First-principles data

With rev-vdW-DF2, we obtain for Pd in place of one Si atom 0.5 Å below the Si/Ti-terminated C54-TiSi2(131) surface (axes a < b < c) a height of Pd above the clean surface's top atoms of -0.05 Å, a displacement of Pd from the lattice site of 0.51 Å, a distance from Pd to the nearest Si of 2.42 Å, a distance from Pd to the nearest Ti of 2.65 Å, a Bader charge of Pd of -0.71 e and a largest displacement of a host atom of 0.21 Å.
Calculations on intact adsorbed AlCl3 on amorphous Si3N4 terminated with 4.3 F and 4.3 NH per nm² (θ = 0.86 nm⁻²) with r2SCAN on r2SCAN+rVV10 geometries (remark: one small patch, and a learned potential made the glass; the surface is metastable, as it has a lower form) yield a shift of the vacuum level by the adsorbate (relative to the adsorbate-free surface) of 1.42 eV.
With rev-vdW-DF2, we obtain for SiH2CH3 adsorbed on Ni-terminated δ-Ni2Si(100) (axes b < a < c) precovered with 22.9 Ni per nm² (surface cell area 1.05 nm²) (remark: this method missed its lab check on clean surfaces) a formation energy (against CH4(g), SiH4(g) and H2(g)) of -2.16 eV and a change in adsorption energy from the clean surface (positive if weaker) of -0.42 eV.
Calculations on a single copper adatom on two pseudomorphic layers of Zn on Cu(100) with r2SCAN+rVV10 (remark: this method missed its lab check on metal adatoms; a lower site may have been missed; the adatom is metastable, as it's lower once it enters or rearranges the surface; the adatom is partly embedded, or the surface buckles under it; the added element's arrangement is assumed) yield an adsorption energy from the free atom (negative if bound) of -3.549 eV.
With HSE, we obtain for a Si atom (bonded to 4 O at 1.57 to 1.71 Å; 2.6 Å from the defect's centre; 0.5 Å into the amorphous Hf0.5Zr0.5O2 from the SiO2/Hf0.5Zr0.5O2 interface nearest the channel's lower face) at an O vacancy (charge +2; 1.7 Å into the amorphous SiO2 from the SiO2/Hf0.5Zr0.5O2 interface nearest the channel's lower face) in a stack of Hf0.5Zr0.5O2/SiO2/(001) Si heterostructure (remark: one small model of the interface) an intrinsic-atomic-orbital (IAO) charge of Si (ground state) of 1.75 e.
Calculations on the product complex of the gas-phase protolysis Rh(EtCp)(CO)2 + CH3SH → Rh(CH3S)(CO)2 + EtCpH (singlet; EtCpH: 1-ethylcyclopentadiene) with PW6B95-D3(BJ)//ωB97X-D3(BJ) (remark: not checked against measurements) yield an enthalpy at 298 K relative to the separated reactants of 15.1 kJ/mol.
With r2SCAN+rVV10, we obtain for the etch step (*O)2SiCl2 + HCl(g) → (*O)SiCl3 + *OH (HCl breaking the Si-O back bond; once the site has reacted with 1 HCl) on α-cristobalite SiO2(101) with 4.9 single silanols per nm² (1.63 nm² cell) a computed gap of the thin slab with its surface states (before the step) of 6.59 eV, a computed gap of the thin slab with its surface states (at the transition state) of 5.30 eV and a computed gap of the thin slab with its surface states (with the products adsorbed) of 6.57 eV.
With harmonic transition-state theory on optB88-vdW//rev-vdW-DF2, we obtain for the reaction CuH* + H* → Cu* + H2* on Al/Cu-terminated θ-CuAl2(101) (remark: the same calculation in rev-vdW-DF2 missed its lab check on barriers; the saddle is only one stage's, and another may be higher; DFT didn't follow the whole path) a log10 of the forward rate constant in s⁻¹ (200 °C, per site at unit coverages) of 2.6, a log10 of the forward rate constant in s⁻¹ (300 °C, per site at unit coverages) of 4.6, a log10 of the forward rate constant in s⁻¹ (400 °C, per site at unit coverages) of 6.0 and a log10 of the backward rate constant in s⁻¹ (300 °C, per site at unit coverages) of 3.6.